Simulation summary

Ti$_3$Mn in Fm$\bar{3}$m was studied in DFT-r2SCAN, where its bulk modulus B$_0$ equals 90 GPa. Within DFT-r2SCAN, AlSi$_2$P in I$\bar{4}$2d is found to have a bulk modulus B$_0$ of 84 GPa.